DFT results

[r²SCAN+rVV10] polar orthorhombic (Pca21) Hf0.5Zr0.5O2 with Sr on 3.12% of the cation sites and compensating vacancies on 1.56% of the O sites, lattice-matched to the polar phase's (111) plane under -3% biaxial strain, own minimum-energy orientation, cation disorder from a single Zr16Hf15SrO63 SQS (remark: not checked against measurements): shortest edge of the pseudocubic cell = 5.007 Å, middle edge of the pseudocubic cell = 5.025 Å, longest edge of the pseudocubic cell = 5.194 Å
[r²SCAN+rVV10//rev-vdW-DF2] the reaction TaH3Cp2(g) + 2 SiH3CH3(g) → TaSi2(s) + 2 CpH(g) + 2/3 CH3CCH(g) + 31/6 H2(g) (remark: this method missed its lab check, putting depositions too far uphill): electronic reaction energy = 2.60 eV, reaction free energy with each gas at 1 bar (200 °C) = -0.61 eV, reaction free energy with each gas at 1 bar (300 °C) = -1.20 eV, reaction free energy with each gas at 1 bar (400 °C) = -1.79 eV
[a collision-limit estimate on ωB97M(2)//PBE0-D3(BJ)] gas-phase reaction Hf(SiH3)(OMe)3 → Hf(OMe)3 + SiH3 (remark: not checked against measurements): log10 of an upper bound on the high-pressure rate constant in s⁻¹ (200 °C) = -12.0, log10 of an upper bound on the high-pressure rate constant in s⁻¹ (300 °C) = -6.7, log10 of an upper bound on the high-pressure rate constant in s⁻¹ (400 °C) = -2.9
[r²SCAN+rVV10] supported Zn_5 cluster on bare TiN(100), energetically preferred flat adsorption geometry: shortest Zn-Zn distance within the cluster = 2.39 Å, shortest distance to a surface N atom = 2.13 Å, net Bader charge on the cluster = -0.29 e, net Hirshfeld spin moment on the cluster = 0.0 μB, adhesion energy against the free cluster frozen in this shape (positive if bound) = 3.85 eV
[RPBE//r²SCAN+rVV10] (0001) surface of β-Si3N4 covered with NH2 (6.0 nm⁻²) and NH (6.0 nm⁻²), reaction N-SiH2(NHtBu)* + N → N-SiH(NHtBu)* + NH (hydrogen abstraction by a radical; following N-H* + SiH2(NHtBu)2 → N-SiH2(NHtBu)* + tBuNH2; the grafted Si is bonded to one NH of the surface), periodic cell with a 1.50 nm² cross section (remark: not checked against measurements): activation barrier (from the adsorbed state) = 0.21 eV, transition-state energy (relative to the separated reactants) = 0.26 eV, reverse barrier (from the adsorbed products) = 0.22 eV, overall barrier (largest rise from any state to a later one, desorption included) = 0.26 eV
[ωB97M-V/SMD//B3LYP-D4] intermediate, Si-C cleavage in Si(CH3)(OH)2-CH3 by OH⁻ (aq), low-k OSG cluster model, 3 further explicit waters, etchant at 1 mol/L, associative path; at this point: adduct: Si-C Wiberg bond order (bond to the leaving group) = 0.77, intrinsic atomic orbital charge on the central Si = 1.66 e, intrinsic atomic orbital charge on the leaving C = -0.91 e
[RPBE] B diffusion along the coincidence interface of Ru(0001) with N-terminated TiN(111), matched at 16:13 surface cells, rotated by 13.9°, TiN strained by 0.3% and 0.3% (remark: the same calculation in r2SCAN missed its lab check; an idealized interface): activation energy including any defect formation (along [2-1-10]) = 1.39 eV, activation energy including any defect formation (along [01-10]) = 1.39 eV, activation energy in the easiest direction minus the bulk's = -0.28 eV, activation energy in the easiest direction minus the bulk's, plus the segregation energy = -1.00 eV
[r2SCAN] zinc-blende AlP [F-43m], Ag on Al's site (remark: this charge state isn't settled): distance from the Ag atom to its nearest neighbour, P (charge 0) = 2.44 Å, displacement of the Ag atom from the lattice site (charge 0) = 0.08 Å